Formula & Symmetry & System & Method & Remark & Substitutional energy [eV] \\
\hline
Ru$_8$CuAl$_7$ & #139 & In$_{Al}$ center (site 2 of 3), 1 in 14 & PET-OMat-S (machine-learned potential) & - & 2.04 \\
InGa$_3$Se$_2$S$_2$ & #156 & Al$_{In}$ center, 1 in 4 & PBE+D3(BJ) & - & -0.89 \\
4H-SiC & - & Sb$_{Si}$ center (site 1 of 2), 1 in 16 & PBE & - & 4.84 \\
GeSi$_5$N$_8$ & #166 & C$_{N}$ center (next to 4 Si), 1 in 16 & PBE & doubtful: it includes the strain energy of another functional's geometry & 3.54 \\